Calculated properties

Sr2MnSbO6 (I4/m) by r2SCAN → MFP below which phonons contribute 50% of κ_lat at 300 K (r²SCAN, BTE) 20.0 nm, four-phonon contribution to the total scattering rate of heat-carrying phonons at 300 K (BTE, r2SCAN) 10.0 %